{"formula": "bare Cu(111)", "case": "surface Cu atom (bonded to 9 Cu, and to Si of the adsorbate; level with the adsorbate-free surface's top heavy atom) beside intact adsorbed SiCl3, coverage 1.14 per nm²", "xc": "r²SCAN+rVV10", "Cu-Cu bond length (min) [angstrom]": 2.49, "largest bond length d(Cu–Cu) [angstrom]": 2.55, "copper–silicon bond distance to the adsorbate [angstrom]": 2.24}